Q: What does r²SCAN give for monoclinic Hf₂Ni₂P₄Pd₂Ti (Pm)?
A: The colour CIELAB (L*) is 76, the colour CIELAB (a*) is 1, the colour CIELAB (b*) is 4 and the colour CIELAB (C*) is 5.

Task: estimate the r²SCAN result for YCuSn2 (P4/nmm).
Answer: colour CIELAB (L*) 75, colour CIELAB (a*) 13, colour CIELAB (b*) 2 and colour CIELAB (C*) 13

Task: estimate the r2SCAN+rVV10 result for CaIn2Bi (I-4m2).
Answer: colour CIELAB (L*) 88, colour CIELAB (a*) 1, colour CIELAB (b*) 3 and colour CIELAB (C*) 3

Q: What does r²SCAN give for monoclinic GePd₆SbSr₂ (C2/m)?
A: The colour CIELAB (L*) is 76, the colour CIELAB (a*) is 0.00, the colour CIELAB (b*) is -1 and the colour CIELAB (C*) is 1.

Q: What does r²SCAN give for ScTaFeRu (F-43m)?
A: The colour CIELAB (L*) is 78, the colour CIELAB (a*) is -2, the colour CIELAB (b*) is -1 and the colour CIELAB (C*) is 2.

Task: estimate the r²SCAN result for orthorhombic ScZn₄Zr (Immm).
Answer: colour CIELAB (L*) 75, colour CIELAB (a*) 3, colour CIELAB (b*) 7 and colour CIELAB (C*) 7

Q: What does r²SCAN give for tetragonal Nb₄Ru₅V (P4/mmm)?
A: The colour CIELAB (L*) is 81, the colour CIELAB (a*) is 0.00, the colour CIELAB (b*) is -2 and the colour CIELAB (C*) is 2.

Q: What does r²SCAN give for hexagonal AlPdTh (P6̄2m)?
A: The colour CIELAB (L*) is 81, the colour CIELAB (a*) is -1, the colour CIELAB (b*) is 5 and the colour CIELAB (C*) is 5.

Task: estimate the r²SCAN result for orthorhombic GaSc₂Zn₂ (Cmmm).
Answer: colour CIELAB (L*) 73, colour CIELAB (a*) 5, colour CIELAB (b*) 0.00 and colour CIELAB (C*) 5

Q: What does r2SCAN+rVV10 give for monoclinic NiSbTe₃ (C2/m)?
A: The colour CIELAB (L*) is 80, the colour CIELAB (a*) is 0.00, the colour CIELAB (b*) is 0.00 and the colour CIELAB (C*) is 0.00.

Q: What does r2SCAN+rVV10 give for tetragonal Ba₂Bi₅Zn (I4mm)?
A: The colour CIELAB (L*) is 82, the colour CIELAB (a*) is 3, the colour CIELAB (b*) is 6 and the colour CIELAB (C*) is 6.

Task: estimate the r²SCAN result for tetragonal BiCa₂NSn (P4/mmm).
Answer: colour CIELAB (L*) 77, colour CIELAB (a*) 4, colour CIELAB (b*) 1 and colour CIELAB (C*) 4

Task: estimate the r²SCAN result for orthorhombic La₂Pt₅Zn₃ (Ibam).
Answer: colour CIELAB (L*) 78, colour CIELAB (a*) -1, colour CIELAB (b*) 1 and colour CIELAB (C*) 1

Q: What does r²SCAN give for CeIrSi3 (I4mm)?
A: The colour CIELAB (L*) is 78, the colour CIELAB (a*) is 2, the colour CIELAB (b*) is 5 and the colour CIELAB (C*) is 5.

Q: What does r²SCAN give for orthorhombic In₂Mg₈Pt (Immm)?
A: The colour CIELAB (L*) is 89, the colour CIELAB (a*) is -1, the colour CIELAB (b*) is -1 and the colour CIELAB (C*) is 1.

Q: What does r²SCAN give for orthorhombic Ag₂Au (Immm)?
A: The colour CIELAB (L*) is 96, the colour CIELAB (a*) is -8, the colour CIELAB (b*) is 24 and the colour CIELAB (C*) is 25.